Simulation summary

Ca₂Au₂AsBi (space group P3m1) by r2SCAN meta-GGA => elastic constant C33 42.47 GPa, elastic constant C44 25.87 GPa, Poisson's ratio (Hill average) 0.296, longitudinal speed of sound in a polycrystal 3.094 km/s, transverse speed of sound in a polycrystal 1.666 km/s, elastic Debye temperature 191.0 K
K4OCl2 (space group I4/mmm) by SevenNet-l3i5 (machine-learned potential) => volume 30 Å³/atom